Computed values

formula; space group; system; functional; remark; result
4H-SiC; P63mc; interstitial H, 4H polytype, charge -1; DFT-r2SCAN; such values missed their lab check; "initial-state C 1s binding-energy shift from the perfect crystal (mean over 6 atoms 2.2 Å from the defect's centre) -0.57 eV; initial-state C 1s binding-energy shift from the perfect crystal (one atom 3.7 Å from the defect's centre) -0.49 eV; initial-state C 1s binding-energy shift from the perfect crystal (one atom 3.8 Å from the defect's centre) -0.46 eV"
C (carbon); No. 227; O interstitial defect, in the q = 0 charge state; DFT-r2SCAN; such values missed their lab check; "initial-state C 1s binding-energy shift from the perfect crystal (mean over 2 atoms 1.3 Å from the defect's centre) 0.47 eV; initial-state C 1s binding-energy shift from the perfect crystal (mean over 2 atoms 1.9 Å from the defect's centre) -0.21 eV; initial-state C 1s binding-energy shift from the perfect crystal (mean over 2 atoms 2.1 Å from the defect's centre) -0.30 eV; initial-state C 1s binding-energy shift from the perfect crystal (mean over 2 atoms 2.2 Å from the defect's centre) 0.04 eV; initial-state C 1s binding-energy shift from the perfect crystal (mean over 2 atoms 2.3 Å from the defect's centre) -0.12 eV; initial-state C 1s binding-energy shift from the perfect crystal (mean over 4 atoms 2.4 Å from the defect's centre) 0.12 eV"